compound, space group, system, method, result
Ga0.631In0.369P, #216, random alloy, r2SCAN+rVV10, mean nearest neighbour distances (In–P) 2.52 Å; mean nearest neighbour distances (Ga–P) 2.37 Å
CuSc0.767Al0.233O2, #166, random alloy, r²SCAN, mean nearest neighbour distances (Al–O) 1.94 Å; mean nearest neighbour distances (Sc–O) 2.11 Å
GaS0.5Te0.5, #194, random alloy, r2SCAN+rVV10, mean nearest neighbour distances (Ga–Te) 2.64 Å; mean nearest neighbour distances (Ga–S) 2.36 Å
W0.513Mo0.487S2, #160, random alloy, r2SCAN+rVV10, mean nearest neighbour distances (Mo–S) 2.41 Å; mean nearest neighbour distances (W–S) 2.40 Å
CuB0.5In0.5S2, #122, random alloy, r²SCAN, mean nearest neighbour distances (In–S) 2.45 Å; mean nearest neighbour distances (B–S) 1.99 Å
Hg0.886Zn0.114Se, F-43m, random alloy, r2SCAN+rVV10, mean nearest neighbour distances (Hg–Se) 2.66 Å; mean nearest neighbour distances (Zn–Se) 2.46 Å
Hf0.25Ti0.75O2, #61, random alloy, r²SCAN, mean nearest neighbour distances (Ti–O) 1.97 Å; mean nearest neighbour distances (Hf–O) 2.07 Å
CdSi0.625Ge0.375P2, #122, random alloy, r²SCAN, mean nearest neighbour distances (Ge–P) 2.33 Å; mean nearest neighbour distances (Si–P) 2.26 Å
Si0.245Ge0.755, Fd-3m, random alloy, r²SCAN, mean nearest neighbour distances (Si–Si) 2.37 Å; mean nearest neighbour distances (Si–Ge) 2.41 Å; mean nearest neighbour distances (Ge–Ge) 2.45 Å
Cu2ZnSn0.125Ge0.875S4, I-4, random alloy, r²SCAN, mean nearest neighbour distances (Sn–S) 2.42 Å; mean nearest neighbour distances (Ge–S) 2.26 Å
AlN0.073Sb0.927, #216, random alloy, r2SCAN+rVV10, mean nearest neighbour distances (Al–Sb) 2.66 Å; mean nearest neighbour distances (Al–N) 2.04 Å
Ta2Ni0.25Si0.75, #140, random alloy, r²SCAN, mean nearest neighbour distances (Ta–Ni) 2.62 Å; mean nearest neighbour distances (Ta–Si) 2.64 Å; mean nearest neighbour distances (Ni–Ni) 2.47 Å; mean nearest neighbour distances (Ni–Si) 2.43 Å; mean nearest neighbour distances (Si–Si) 2.54 Å
Ga0.75Fe1.25O3, #167, random alloy, r2SCAN+U, mean nearest neighbour distances (Fe–O) 2.03 Å; mean nearest neighbour distances (Ga–O) 2.01 Å
Bi0.5La1.5Sn2O7, #227, random alloy, r²SCAN, mean nearest neighbour distances (La–O) 2.56 Å; mean nearest neighbour distances (Bi–O) 2.58 Å
Si0.938Cr0.062Se2, P21/c, random alloy, r2SCAN+rVV10, mean nearest neighbour distances (Si–Se) 2.29 Å; mean nearest neighbour distances (Cr–Se) 2.32 Å
BaCaCuO3, #71, random alloy, r²SCAN, mean nearest neighbour distances (Ba–O) 2.71 Å; mean nearest neighbour distances (Ca–O) 2.53 Å
Nb5SeTe3, #87, random alloy, r²SCAN, mean nearest neighbour distances (Nb–Se) 2.71 Å; mean nearest neighbour distances (Nb–Te) 2.86 Å
BaBi0.5Zr0.5O3, #221, random alloy, r²SCAN, mean nearest neighbour distances (Zr–O) 2.11 Å; mean nearest neighbour distances (Bi–O) 2.20 Å
Ru0.367Ga0.633As, #216, random alloy, r²SCAN, mean nearest neighbour distances (Ga–As) 2.46 Å; mean nearest neighbour distances (Ru–As) 2.36 Å
ZrTe0.75S2.25, P21/m, random alloy, r2SCAN+rVV10, mean nearest neighbour distances (Zr–Te) 2.91 Å; mean nearest neighbour distances (Zr–S) 2.72 Å; mean nearest neighbour distances (Te–Te) 2.69 Å; mean nearest neighbour distances (Te–S) 2.42 Å; mean nearest neighbour distances (S–S) 2.08 Å
Mn0.25Hg0.75Se, #216, random alloy, r2SCAN+rVV10, mean nearest neighbour distances (Hg–Se) 2.66 Å; mean nearest neighbour distances (Mn–Se) 2.53 Å
Sr0.257Ba0.743O2, I4/mmm, random alloy, r²SCAN, mean nearest neighbour distances (Sr–O) 2.69 Å; mean nearest neighbour distances (Ba–O) 2.77 Å
Ca3Ge0.619Sn0.381O, #221, random alloy, r²SCAN, mean nearest neighbour distances (Ca–Ge) 3.34 Å; mean nearest neighbour distances (Ca–Sn) 3.38 Å
Sr3Fe3Nb0.8Sb0.2Si2O14, #150, random alloy, r2SCAN+U, mean nearest neighbour distances (Nb–O) 1.99 Å; mean nearest neighbour distances (Sb–O) 1.98 Å